Formula & Symmetry & Case & Method & Remark & Result \\
\hline
Ga3AlP4 & P-43m & platinum incorporated on the gallium sublattice, ordered alloy, under the most favorable growth conditions for the defect, Δμ_Pt = -1.29 eV and Δμ_Ga = -0.5 eV relative to the elemental phases & r²SCAN with HSE06 band edges & not checked against measurements & energy of defect formation with the Fermi level at the gap centre 2.72 eV \\
ZrSiO4 & I41/amd & Hf on Si's site, with the pure elements as reservoirs & r²SCAN with HSE06 band edges & not converged with the cell's size; not checked against measurements & energy of defect formation with the Fermi level at the gap centre 0.78 eV; thermodynamically stable charge state at EF = E_VBM + Eg/2 0.00 e \\
MgZnO2 & Pmc21 & carbon incorporated on the magnesium sublattice, ordered compound, μi set to the pure elements & HSE06 & not checked against measurements & energy of defect formation with the Fermi level at the gap centre 4.78 eV; thermodynamically stable charge state at EF = E_VBM + Eg/2 2 e; formation energy (charge +2, Fermi level at VBM) 0.91 eV \\
rhombohedral bismuth triselenide & - & zinc at an interstitial site, Δμi = 0 for all elements, relative to the elemental phases & HSE06 & a lower state may be missing; not checked against measurements & energy of defect formation with the Fermi level at the gap centre -0.91 eV; thermodynamically stable charge state at EF = E_VBM + Eg/2 2 e; formation energy (charge +2, Fermi level at VBM) -1.75 eV \\